Simulation summary

We ran r2SCAN+rVV10+SOC on La2SeSAt2 (Cm) (remark: doubtful: it includes the strain energy of another functional's geometry) and found that its energy of mixing from LaSAt and LaSeAt in the R-3m structure is 11.58 meV/atom.